Computed values

Compound; Functional; Remark; Formation energy when neutral (W-rich, with Cl from Cl2 gas) [eV]; Formation energy when neutral (S-rich, with Cl from Cl2 gas) [eV]
Cl on S's site beside Cl on S's site in the same plane in free-standing monolayer 2H-WS2; r²SCAN+rVV10; "a lower bound, as the guest's own compounds aren't counted; not checked against measurements"; 0.11; 2.66